Simulation summary

WSe₂ (6 layers, stacked AbA BcB CaC AbA BcB CaC), sites lettered from the bottom, anions in capitals
functional: HSE06 on r²SCAN+rVV10 geometries
remark: not checked against measurements
wavefunction weight on layer 5 from the bottom at the conduction band edge E_c: 3 %
wavefunction weight on layer 6 from the bottom at the conduction band edge E_c: 1 %

6-layer stack of InSe in AbbA BccB AbbA BccB AbbA BccB stacking, sites lettered from the bottom, anions in capitals
functional: rev-vdW-DF2 with spin-orbit coupling
remark: not checked against measurements
wavefunction weight on layer 5 from the bottom at the conduction band edge E_c: 16 %
wavefunction weight on layer 6 from the bottom at the conduction band edge E_c: 14 %

parallel-stacked 6-layer WS₂ with an AbA BcB AbA BcB AbA BcB sequence, sites lettered from the bottom, anions in capitals
functional: rev-vdW-DF2 with spin-orbit coupling
remark: not checked against measurements
wavefunction weight on layer 5 from the bottom at the conduction band edge E_c: 21 %
wavefunction weight on layer 6 from the bottom at the conduction band edge E_c: 6 %

parallel-stacked 6-layer MoSe₂ with an AbA BcB AbA BcB AbA BcB sequence, sites lettered from the bottom, anions in capitals
functional: HSE06 on r²SCAN+rVV10 geometries
remark: not checked against measurements
wavefunction weight on layer 5 from the bottom at the conduction band edge E_c: 19 %
wavefunction weight on layer 6 from the bottom at the conduction band edge E_c: 5 %